With r2SCAN, we obtain for the Zr2LaN4(410) surface in Pnma, no. 62 an E_surf of 0.97 J/m^2. Calculations on the (11-20) surface of Li3Ru2IrAl6 in P-3m1 with r2SCAN yield an E_surf of 1.49 J/m^2.